Computed values

crystal	space group	system	theory	integrated spin magnetization in the atom's Voronoi volume [electrons]	s contribution to the site's PAW-sphere spin magnetisation [electrons]	net p-electron spin within the atom's projector augmented-wave sphere [electrons]	d contribution to the site's PAW-sphere spin magnetisation [electrons]
monoclinic HfO2	P21/c	V_O-V_O, charge +1, spin 1/2, on the O site with 4 Hf at a mean 2.20 Å and the O site with 3 Hf at a mean 2.08 Å, about C1 symmetry, nucleus: Hf with 6 O at 2.04 to 2.22 Å, 6.28 Å from the atom with the most spin	HSE06 hybrid DFT	0.090	0.001	0.003	0.038